Simulation summary

(001) Ge6NbTi2 surface (C222, orthorhombic), slab thickness = 13.5 Å | vdW-DF2 | work function 4.11 eV
TiRu6Al5 (Cmmm), (010) surface, 12.7 Å film | HISS | work function 4.77 eV
As2Ta, (101) film, ~10 Å thick, outermost As replaced by Ge | DFT-LDA | work function 4.84 eV
(001) In4Mg4Sn surface (I4/mmm, tetragonal), slab thickness = 4.4 Å | HSEsol (remark: doubtful) | work function 3.77 eV
(001) Co2Fe8Si surface (C2/m, monoclinic), slab thickness = 11.9 Å | r²SCAN+rVV10 | work function 4.03 eV
(100) Ag5SSe2 surface (Imm2, orthorhombic), slab thickness = 6.6 Å | HSE (remark: doubtful: the cells may differ in a second way, such as a distortion that only some of them made, so their differences needn't come from the stated change) | work function 5.85 eV
(100) Ga2Pt7Sn surface (I4/mmm, tetragonal), slab thickness = 6.1 Å | r²SCAN | work function 5.03 eV
(110) PdSn surface (Pnma, orthorhombic), slab thickness = 6.6 Å | GGA-PBEsol | work function 4.41 eV